Computed values

We ran r2SCAN meta-GGA on rhombohedral AsF<sub>6</sub>Na in R-3, no. 148 and found that its modulus of elasticity in shear is 10.4 GPa, its Young modulus is 23.9 GPa, its transverse contraction ratio is 0.16, its mass density is 3.24 g/cm³, its bulk modulus is 10.4 GPa and its universal anisotropy index (5G_V/G<sub>R</sub> + K<sub>V</sub>/K<sub>R</sub> − 6) is 6.3. When BaBi<sub>3</sub>Ca in Pnna, no. 52 is calculated with r2SCAN+rVV10, the V<sub>zz</sub>(Ba) is 3.21 ×10²¹ V/m², the electric field gradient asymmetry η at the barium nucleus is 0.55, the Ba quadrupolar coupling magnitude is 18.3 MHz, the Ba NQR frequency ν<sub>NQR</sub> (highest line) is 9.62 MHz, the V<sub>zz</sub>(Ca) is 1.25 ×10²¹ V/m² and the electric field gradient asymmetry η at the calcium nucleus is 0.45. Experimentally, Na2ZrSi2O7 (P-1) has a density of 3.39 g/cm³ (parakeldyshite, single crystal). When parakeldyshite (Na2ZrSi2O7) in P-1 is calculated with r2SCAN meta-GGA, the modulus of elasticity in shear is 38.6 GPa, the Young modulus is 95.0 GPa, the transverse contraction ratio is 0.23, the mass density is 3.40 g/cm³, the bulk modulus is 44.7 GPa and the universal anisotropy index (5G_V/G<sub>R</sub> + K<sub>V</sub>/K<sub>R</sub> − 6) is 5.8. We ran r2SCAN meta-GGA on Al<sub>2</sub>GeSi<sub>3</sub>W<sub>3</sub> in C2, no. 5 and found that its W 5d orbital occupancy per atom is 5.4, its occupied W 5d band center relative to the Fermi level is -2.82 eV, its Al 3p orbital occupancy per atom is 2.1, its occupied Al 3p band center relative to the Fermi level is -4.72 eV, its Ge 4s orbital occupancy per atom is 1.3 and its occupied Ge 4s band center relative to the Fermi level is -9.42 eV. When AuBaGeSn<sub>2</sub> in I4mm, no. 107 is calculated with r2SCAN meta-GGA, the plasma frequency ω<sub>p</sub> is 4.61 eV, the square root of the mean-square Fermi velocity is 10.6 ×10⁵ m/s, the interconnect figure of merit ρλ is 25.8 ×10⁻¹⁶ Ω m², the ω<sub>p</sub>,min is 2.13 eV, the largest principal value of ω<sub>p</sub> is 5.44 eV and the ρ<sub>0λ</sub> along the best axis is 19.1 ×10⁻¹⁶ Ω m². When Cu<sub>2</sub>Pd<sub>5</sub>SbSr<sub>2</sub> in P4/mbm, no. 127 is calculated with r2SCAN meta-GGA, the DOS at the Fermi level is 0.19 per eV per atom. When AlAu<sub>6</sub>Ge in I4/mmm, no. 139 is calculated with r2SCAN meta-GGA, the absorption cross section per unit volume of a small sphere in water from 400 to 700 nm is 15 μm²/μm³ and the absorption cross section per unit volume of a small sphere in water from 700 to 1350 nm is 4.1 μm²/μm³. We ran r2SCAN+rVV10 on C<sub>4</sub>H<sub>4</sub>N<sub>4</sub>O<sub>8</sub> in P-1, no. 2 and found that its m<sub>e</sub>* (12° from [100]) is 8.5 m_e, its effective electron mass at 10° to the b* axis is 13 m_e and its electron m* at 4° relative to the c axis is 23 m_e. When Br<sub>6</sub>InSnY in P312, no. 149 is calculated with r2SCAN+rVV10, the CBM effective mass is 1.60 m_e. We ran r2SCAN meta-GGA on Ir<sub>5</sub>Ru in P4/mmm, no. 123 and found that its first-neighbor distance r(Ru–Ir) is 2.69 Å and its first-neighbor distance r(Ir–Ir) is 2.71 Å. We ran r2SCAN meta-GGA on La4IrAl in F-43m and found that its La 5d orbital occupancy per atom is 2.2, its occupied La 5d band center relative to the Fermi level is -1.64 eV, its La 4f orbital occupancy per atom is 0.2, its occupied La 4f band center relative to the Fermi level is -1.58 eV, its Ir 5d orbital occupancy per atom is 7.9 and its occupied Ir 5d band center relative to the Fermi level is -2.83 eV. When Ba<sub>3</sub>PuSe<sub>7</sub> in Imm2, no. 44 is calculated with HSE06 hybrid DFT, the theoretical VBM–CBM gap is 1.14 eV. When Li<sub>2</sub>N<sub>4</sub>ReY in C2, no. 5 is calculated with r2SCAN meta-GGA, the hole eff. mass (17° from c) is 2.2 m_e, the b-axis hole effective mass is 2.8 m_e and the hole effective mass at 17° from the normal to the bc plane is 6.4 m_e. When C8H12BrN3O3S in P21 is calculated with r2SCAN+rVV10, the ΔE<sub>hull</sub> is 202 meV atom⁻¹, the cohesive energy is 4.52 eV/atom and the mass density is 1.90 g/cm³. When recoil-free γ-ray resonance absorption by antimony-121 in Cr<sub>2</sub>Sb<sub>3</sub> in C2/m, no. 12 is calculated with r2SCAN meta-GGA, the average Mössbauer isomer shift (IS) referenced to InSb is -0.48 mm/s. When Ti5Ru6As in Immm is calculated with r2SCAN meta-GGA, the plasma frequency ω<sub>p</sub> is 2.60 eV, the square root of the mean-square Fermi velocity is 4.12 ×10⁵ m/s, the interconnect figure of merit ρλ is 32.1 ×10⁻¹⁶ Ω m², the ω<sub>p</sub>,min is 2.23 eV, the largest principal value of ω<sub>p</sub> is 3.10 eV and the ρ<sub>0λ</sub> along the best axis is 24.0 ×10⁻¹⁶ Ω m². We ran HSE06 hybrid DFT on C28H24CoN18 in P-1 and found that its theoretical VBM–CBM gap is 4.32 eV. We ran r2SCAN+rVV10 on the 151Eu Mössbauer spectrum of Eu5Cd2Sb5F in Cmcm and found that its average Mössbauer isomer shift (IS) referenced to EuF<sub>3</sub> is -10.9 mm/s. We ran r2SCAN+U+rVV10 on V2I3Br3 in Pm and found that its mean atomic volume is 32.5 Å3/atom. When FeLiO<sub>6</sub>Sr<sub>3</sub> in R-3c, no. 167 is calculated with r2SCAN+U, the mean atoms-in-molecules (AIM) charge on Li is 0.90 e, the mean atoms-in-molecules (AIM) charge on Sr is 1.59 e, the mean atoms-in-molecules (AIM) charge on Fe is 1.96 e and the mean atoms-in-molecules (AIM) charge on O is -1.27 e. We ran r2SCAN meta-GGA on IrPt<sub>3</sub>Sc<sub>4</sub> in Pmmm, no. 47 and found that its ΔE<sub>f</sub> is -1.25 eV/atom. We ran r2SCAN meta-GGA on Ga<sub>2</sub>MoZr<sub>2</sub> in P4/mbm, no. 127 and found that its ΔE<sub>f</sub> is -0.51 eV/atom. When RbKMg2H6 in P4/mmm is calculated with r2SCAN meta-GGA, the ΔE<sub>hull</sub> is 5 meV atom⁻¹, the cohesive energy is 2.25 eV/atom and the mass density is 2.25 g/cm³. We ran r2SCAN+U on F<sub>6</sub>LiPu in R-3, no. 148 and found that its mean Li Bader volume is 2.9 Å³, its mean Pu Bader volume is 14.6 Å³ and its mean F Bader volume is 15.4 Å³.